We ran r²SCAN+rVV10 on a 5-atom Mg nanocluster on the (101) face of α-cristobalite SiO₂ carrying 2.4 Me3SiO groups/nm² and 2.4 OH groups/nm² (lowest-energy structure found, unreacted with the surface) (remark: this method missed its lab check; an atom lies within the surface; may include a change of the surface itself; includes the cost of raising sunken adatoms to the surface; includes a change of depth between the clusters; rests on an intact structure that is metastable against reacting with the surface) and found that its energy required to detach a single atom from the cluster onto the bare surface as an isolated adatom is 0.59 eV.
When a 5-atom Nb cluster on bare β-Si₃N₄(0001) (lowest-energy structure found, unreacted with the surface) is calculated with r²SCAN+rVV10 (remark: this method missed its lab check; an atom lies within the surface; rests on an intact structure that is metastable against reacting with the surface; the surface is metastable, as it has a lower form; the flat form isn't level), the energy required to detach a single atom from the cluster onto the bare surface as an isolated adatom is -0.78 eV.